Computed values

PBE gives Ta2O5 (Cmmm) (-3% biaxial strain in the (001) plane) (remark: doubtful) an electron band mass of 0.40 mₑ.